We ran r2SCAN+SOC on p-type transport in hexagonal boron nitride and found that its S at carrier concentration 1e+18 cm⁻³ and T = 300 K is 741 uV/K, its S at carrier concentration 1e+19 cm⁻³ and T = 300 K is 543 uV/K, its S at carrier concentration 1e+20 cm⁻³ and T = 300 K is 345 uV/K and its S at carrier concentration 1e+21 cm⁻³ and T = 300 K is 148 uV/K.
When Ac2SiI2 (space group R-3m) (at 300 K) is calculated with r2SCAN+rVV10, the third- to second-order force ratio F3/F2 in percent at classical thermal displacements is 21, the 4ph percentage of the scattering rate of heat-carrying modes is 12 and the off-diagonal contribution to lattice thermal conductivity in percent is 2.
When Sr3P14 (space group P21/c) (at 300 K) is calculated with r²SCAN, the lattice thermal conductivity κL in the a direction is 0.70 W/mK, the κL along b is 0.43 W/mK and the κ_lat (c axis) is 0.55 W/mK.
When p-type transport in BaSO4 (barium sulfate) (space group Pnma, orthorhombic) is calculated with r2SCAN+SOC (remark: The holes are so heavy that they may hop rather than move in bands, which the calculation assumes), the S at carrier concentration 1e+18 cm⁻³ and T = 900 K is 911 uV/K, the S at carrier concentration 1e+19 cm⁻³ and T = 900 K is 712 uV/K, the S at carrier concentration 1e+20 cm⁻³ and T = 900 K is 514 uV/K and the S at carrier concentration 1e+21 cm⁻³ and T = 900 K is 317 uV/K.
We ran r2SCAN+SOC on p-type transport in Bi(BF4)3 (space group P63/m, hexagonal) (remark: The holes are so heavy that they may hop rather than move in bands, which the calculation assumes) and found that its (PF/τ)_max (300 K) is 6.8 ×10¹⁰ W/(m K² s), its (PF/τ)_max (600 K) is 5.1 ×10¹⁰ W/(m K² s) and its (PF/τ)_max (900 K) is 3.9 ×10¹⁰ W/(m K² s).
When Ba2BeP2 (space group Ibam, orthorhombic) (temp. 600 K) is calculated with r2SCAN+rVV10, the intragrain lattice thermal conductivity along a for a grain size of 100 nm is 1.1 W/mK, the lattice thermal conductivity κL of an individual 100 nm crystallite along the b axis is 0.86 W/mK and the κL ∥ c (within one 100 nm grain) is 1.7 W/mK.
When CB electrons in BiCuSCl2 (space group Cmcm, orthorhombic) is calculated with r2SCAN+SOC (remark: The undoped crystal's own electrons and holes change the coefficient by 10 μV/K or more up to 10¹⁹ per cm³ at 600 K and up to 10²⁰ at 900 K, and the second set's often at heavier doping and lower temperature too. Those values hang on the gap, and on giving electrons and holes the same relaxation time. r2SCAN usually makes a gap too narrow. HSE06 gives these bands a gap of 1.26 eV), the S at carrier concentration 1e+18 cm⁻³ and T = 900 K is -137 uV/K, the S at carrier concentration 1e+19 cm⁻³ and T = 900 K is -174 uV/K, the S at carrier concentration 1e+20 cm⁻³ and T = 900 K is -247 uV/K and the S at carrier concentration 1e+21 cm⁻³ and T = 900 K is -98 uV/K.
When BaZr(BO3)2 (space group R-3) is calculated with r²SCAN, the mean optical dielectric constant is 3.30, the orientationally averaged static dielectric constant ε(0) is 13.4, the mean polar phonon frequency is 56 meV and the mean phonon frequency is 61 meV. In experiments on BaZr(BO3)2 (phase not stated), the static permittivity is 7 (ceramic, commercial LTCC product).
We ran r²SCAN on Ba4HfO6 (space group R-3c, rhombohedral) (temp. 600 K) and found that its intragrain lattice thermal conductivity along a for a grain size of 100 nm is 1.1 W/mK, its lattice thermal conductivity κL of an individual 100 nm crystallite along the b axis is 1.1 W/mK and its κL ∥ c (within one 100 nm grain) is 1.6 W/mK.
When stannite CuZn2InS4 (space group I-42m, tetragonal) is calculated with r²SCAN, the largest squared electromechanical coupling factor for thickness-shear vibration is 1.0 %, the largest effective e31 of a substrate-clamped film is 0.23 C/m2 and the maximum harvesting FOM (e31,f)²/(ε_0ε_r) is 0.6 GPa.
When BaSrMgAsP (space group Cmc21, orthorhombic) is calculated with r2SCAN+rVV10 and r2SCAN, the electron Fröhlich parameter αe is 0.999, the binding energy of the electron polaron is 28 meV, the electron polaron effective mass is 0.45 m0, the dimensionless Fröhlich hole–phonon coupling constant is 1.22, the Eb (hole polaron) is 34 meV and the hole-polaron mass m_pol is 0.72 m0.
We ran r²SCAN on NaTiVS4 (space group Cm) and found that its averaged Na self-IFC is 31 N/m, its averaged Ti self-IFC is 121 N/m, its averaged V self-IFC is 133 N/m and its averaged S self-IFC is 129 N/m.